Calculated properties

compound  symmetry  case  method  remark  result
HfSnS2Se2  No. 156  (0001) plane strained biaxially by +1.5%  PBE+D3(BJ)  -  E_strained − E_unstrained 4.639 meV/atom; average in-plane stress (σxx + σyy)/2 (tensile > 0) 2.051 GPa
Ba2TiSnO6  No. 123  (001) plane strained biaxially by +1.5%  rigid-ion Morse (force field)  -  E_strained − E_unstrained 4.572 meV/atom; average in-plane stress (σxx + σyy)/2 (tensile > 0) 3.546 GPa
tungsten telluride  -  sheet, +0.75% in-plane biaxial strain  SevenNet-0 (machine-learned potential)  -  E_strained − E_unstrained 0.821 meV/atom; average in-plane stress σ2D (+ tensile, − compressive) 0.452 N/m
GeSi5  No. 156  (0001) plane strained biaxially by -1%  Tersoff (force field)  -  E_strained − E_unstrained 2.701 meV/atom; average in-plane stress (σxx + σyy)/2 (tensile > 0) -2.147 GPa
Hf3ZrO8  No. 25  uniaxial strain ∥ [010]: +3%, transverse dimensions constant  DFT (PBE)  doubtful  E_strained − E_unstrained 10.18 meV/atom
Al4MgZnO8  No. 216  (111) plane strained biaxially by +2%  SevenNet-l3i5 (machine-learned potential)  -  E_strained − E_unstrained 9.529 meV/atom; average in-plane stress (σxx + σyy)/2 (tensile > 0) 7.594 GPa
LiFe6Ge3Si  No. 160  uniaxial strain ∥ [0001]: -3.6%, transverse dimensions constant  MACE-MPA-0 (machine-learned potential)  -  E_strained − E_unstrained 11.63 meV/atom; axial stress under uniaxial loading (tensile positive) -8.786 GPa
CdZnSn2Sb4  No. 82  -1% uniaxial deformation along [100]  DFT (PBE)  -  E_strained − E_unstrained 0.362 meV/atom; axial stress under uniaxial loading (tensile positive) -0.326 GPa
CoPt2Ni  Cm  -1.5% uniaxial strain along [100], other dimensions held  PET-OMat-S (machine-learned potential)  -  E_strained − E_unstrained 3.160 meV/atom; axial stress under uniaxial loading (tensile positive) -5.105 GPa
SnSi11  P-4m2  +2% biaxial strain in the (001) plane  GFN1-xTB (tight binding)  -  E_strained − E_unstrained 6.605 meV/atom; average in-plane stress (σxx + σyy)/2 (tensile > 0) 2.272 GPa
SnGeSb4Te8  Cm  +2.4% biaxial strain in the (001) plane, other dimensions held  DFT (PBEsol)  -  E_strained − E_unstrained 9.997 meV/atom; average in-plane stress (σxx + σyy)/2 (tensile > 0) 1.941 GPa
Li5TaO5  No. 12  -0.75% uniaxial deformation along [100]  PET-MAD-S 1.6 (machine-learned potential)  -  E_strained − E_unstrained 0.270 meV/atom; axial stress under uniaxial loading (tensile positive) -1.193 GPa
TaCoW2  F-43m  +1% biaxial strain in the (001) plane  SevenNet-0 (machine-learned potential)  not the ground state  E_strained − E_unstrained 1.364 meV/atom; average in-plane stress (σxx + σyy)/2 (tensile > 0) 1.443 GPa
Sb4Se3Te3  No. 6  -2% uniaxial deformation along [100]  PET-OMAD-S+D3(BJ) (machine-learned potential)  -  E_strained − E_unstrained 1.343 meV/atom; axial stress under uniaxial loading (tensile positive) -0.799 GPa
Fe5Co4Ni  No. 65  (001) plane strained biaxially by +2.4%  DFT (PBEsol)  doubtful  E_strained − E_unstrained 5.075 meV/atom
Li2AsPS6  No. 8  (100) plane strained biaxially by +3%, remaining dimensions unchanged  r2SCAN meta-GGA  -  E_strained − E_unstrained 3.854 meV/atom; average in-plane stress (σxx + σyy)/2 (tensile > 0) 0.941 GPa
Ga5AlN6  No. 156  +0.5% uniaxial deformation along [11-20]  GFN1-xTB (tight binding)  -  E_strained − E_unstrained 0.147 meV/atom; axial stress under uniaxial loading (tensile positive) 0.722 GPa
Fe2Co3Ni3  Pmmm  +4.5% biaxial strain in the (001) plane, other dimensions held  MEAM (force field)  -  E_strained − E_unstrained 55.18 meV/atom; average in-plane stress (σxx + σyy)/2 (tensile > 0) 15.61 GPa
In2GaAl2N5  No. 160  (0001) plane strained biaxially by +2.4%  DFT (PBEsol)  -  E_strained − E_unstrained 14.90 meV/atom; average in-plane stress (σxx + σyy)/2 (tensile > 0) 7.734 GPa
tetragonal La2CoO4  No. 139  (110) plane strained biaxially by +2%  MACE-MPA-0 (machine-learned potential)  -  E_strained − E_unstrained 6.972 meV/atom; average in-plane stress (σxx + σyy)/2 (tensile > 0) 3.990 GPa
GeBi2Te4  -  sheet, +2% in-plane biaxial strain  DFT (PBEsol)  -  E_strained − E_unstrained 5.732 meV/atom; average in-plane stress σ2D (+ tensile, − compressive) 1.928 N/m
Fe3Co2Ni  No. 65  (010) plane strained biaxially by +0.75%  MACE-MPA-0 (machine-learned potential)  -  E_strained − E_unstrained 1.502 meV/atom; average in-plane stress (σxx + σyy)/2 (tensile > 0) 2.716 GPa
SiGeO4  No. 4  (001) plane strained biaxially by +3%, remaining dimensions unchanged  DFT (PBE)  -  E_strained − E_unstrained 3.642 meV/atom; average in-plane stress (σxx + σyy)/2 (tensile > 0) 1.283 GPa
InAlPAs  P3m1  -0.8% biaxial strain in the (0001) plane  revPBE+D3(BJ)  -  E_strained − E_unstrained 1.435 meV/atom; average in-plane stress (σxx + σyy)/2 (tensile > 0) -1.231 GPa
SnPbSSe  -  sheet, -0.75% in-plane biaxial strain  PET-MAD-S 1.6 (machine-learned potential)  -  E_strained − E_unstrained 0.803 meV/atom; average in-plane stress σ2D (+ tensile, − compressive) -0.370 N/m
Na2In2GeS6  No. 9  uniaxial strain ∥ [100]: +2.25%, transverse dimensions constant  DFT (PBE)  -  E_strained − E_unstrained 1.296 meV/atom; axial stress under uniaxial loading (tensile positive) 0.798 GPa
InGa3O6  No. 8  -2% uniaxial deformation along [100]  DFT (PBE)  -  E_strained − E_unstrained 1.929 meV/atom; axial stress under uniaxial loading (tensile positive) -2.462 GPa
β-lithium aluminide  -  +2% uniaxial deformation along [001]  PET-OMAD-S (machine-learned potential)  -  E_strained − E_unstrained 0.788 meV/atom; axial stress under uniaxial loading (tensile positive) 0.790 GPa
WMoS4  No. 187  (0001) plane strained biaxially by +1.5%  PBE+D3(BJ)  -  E_strained − E_unstrained 6.652 meV/atom; average in-plane stress (σxx + σyy)/2 (tensile > 0) 4.169 GPa
InGa7Se4S4  No. 8  -1% uniaxial deformation along [010]  PBE+D3(BJ)  -  E_strained − E_unstrained 0.714 meV/atom; axial stress under uniaxial loading (tensile positive) -0.904 GPa
Sn2CGe  No. 160  (0001) plane strained biaxially by +1.5%  MACE-MPA-0 (machine-learned potential)  -  E_strained − E_unstrained 3.191 meV/atom; average in-plane stress (σxx + σyy)/2 (tensile > 0) 1.532 GPa
Au2CuSn3  No. 36  (001) plane strained biaxially by +2%, remaining dimensions unchanged  DFT (PBE)  doubtful  E_strained − E_unstrained 8.380 meV/atom